Sr2ScTaO6 [#123]; DFT (PBEsol) (remark: doubtful); hole conductivity effective mass (directional harmonic mean) 0.767 m_0
YAlCO [#186]; vdW-DF2; hole conductivity effective mass (directional harmonic mean) 0.634 m_0
cesium hexafluoroiodate(V) [#166]; EV93 (remark: doubtful); hole conductivity effective mass (directional harmonic mean) 7.143 m_0
C2Br4S2 [#14]; HSE06+D3(BJ) (remark: doubtful); hole conductivity effective mass (directional harmonic mean) 2.156 m_0
CaZnSSe [P-4m2]; r2SCAN+D4 (remark: doubtful); hole conductivity effective mass (directional harmonic mean) 1.373 m_0
GaAl6As7 [#160]; DFT (r2SCAN); hole conductivity effective mass (directional harmonic mean) 0.261 m_0
ZrHf2S2Se4 [#156]; mTASK; hole conductivity effective mass (directional harmonic mean) 0.330 m_0
MgCdZn2Se4 [#25]; DFT (PBEsol); hole conductivity effective mass (directional harmonic mean) 0.288 m_0; shear modulus (VRH average) 20.22 GPa; Young's modulus E in the Hill approximation 54.21 GPa; Hill-averaged Poisson ratio 0.341; polycrystalline longitudinal sound velocity 4.125 km/s
MgWSe4 [#15]; TASK (remark: doubtful); hole conductivity effective mass (directional harmonic mean) 0.328 m_0
Ca2TiGeO6 [Fm-3m]; OFR2; hole conductivity effective mass (directional harmonic mean) 1.082 m_0
KRb2ScCl6 [#148]; DFT (PBEsol) (remark: doubtful); hole conductivity effective mass (directional harmonic mean) 4.217 m_0
Cs2MgI4 [#139]; DFT-LDA; hole conductivity effective mass (directional harmonic mean) 0.901 m_0
GeC2O4 [#15]; DFT-LDA; hole conductivity effective mass (directional harmonic mean) 1.617 m_0; shear modulus (VRH average) 9.78 GPa; Young's modulus E in the Hill approximation 24.63 GPa; Hill-averaged Poisson ratio 0.259
FrCsAgTlCl6 [#216]; rMGGAC (remark: doubtful); hole conductivity effective mass (directional harmonic mean) 0.700 m_0
Ag2CdGeS2Se2 [Fmm2]; HLE17 (remark: doubtful); hole conductivity effective mass (directional harmonic mean) 0.911 m_0
CaPdO3 [#63]; DFT (r2SCAN) (remark: doubtful); hole conductivity effective mass (directional harmonic mean) 2.160 m_0
CaAsS3 [#148]; r2SCAN+D3(BJ); hole conductivity effective mass (directional harmonic mean) 1.685 m_0; maximum zone-centre phonon frequency ω_max of the modelled cell 423.6 cm⁻¹
Bi4Se3O4 [#38]; DFT (r2SCAN) (remark: doubtful); hole conductivity effective mass (directional harmonic mean) 0.461 m_0
La2YAlO6 [#148]; DFT (PBEsol); hole conductivity effective mass (directional harmonic mean) 1.397 m_0; shear modulus (VRH average) 50.31 GPa; Young's modulus E in the Hill approximation 136.2 GPa; elastic stiffness c11 271.4 GPa; elastic stiffness c12 120.5 GPa
CdZnSc4O8 [F-43m]; DFT (r2SCAN); hole conductivity effective mass (directional harmonic mean) 0.999 m_0
CdIn2SiN4 [#121]; DFT (r2SCAN); hole conductivity effective mass (directional harmonic mean) 0.967 m_0
Zn3S2Te [P3m1]; DFT (PBEsol) (remark: doubtful: the gap is so narrow that the bands may be inverted); hole conductivity effective mass (directional harmonic mean) 0.215 m_0
Li3H3I2ClBr3 [Cm]; DFT (r2SCAN) (remark: doubtful); hole conductivity effective mass (directional harmonic mean) 2.716 m_0
Cd3Mg5S6Se2 [#156]; DFT (r2SCAN); hole conductivity effective mass (directional harmonic mean) 0.494 m_0
K2HfI6 [R-3]; vdW-DF (remark: doubtful); hole conductivity effective mass (directional harmonic mean) 1.491 m_0
RbLi2F3 [#71]; mBEEF (remark: doubtful); hole conductivity effective mass (directional harmonic mean) 2.385 m_0
CdGe2Cl6 [#12]; SCAN+rVV10; hole conductivity effective mass (directional harmonic mean) 1.620 m_0
Ba3Lu2Se6 [#139]; DFT (r2SCAN); hole conductivity effective mass (directional harmonic mean) 0.564 m_0
Cs5AgI4 [#139]; r2SCAN-L; hole conductivity effective mass (directional harmonic mean) 1.061 m_0
Na4Ca4AsP3 [#215]; DFT (r2SCAN) (remark: doubtful); hole conductivity effective mass (directional harmonic mean) 1.440 m_0
SrMg5P4 [#164]; DFT-LDA; hole conductivity effective mass (directional harmonic mean) 0.304 m_0
NaAgF2 [#11]; DFT (r2SCAN) (remark: doubtful); hole conductivity effective mass (directional harmonic mean) 2.787 m_0